DFT results

[r²SCAN] interstitial C defect in the near-interface region of a SiO2/4H-SiC(1-100) stack, 1.0 Å into the amorphous SiO2 from interface 2, bonded to 1 C + 3 Si at charge +2, bonded to 1 C + 2 Si at charge -2 (remark: one site in one model; shallow levels aren't counted; includes a wider rearrangement of the stack; the defect moves or rebonds away from this site): equilibrium defect charge for any Fermi-level position in the band gap of 4H-SiC = 0.00 e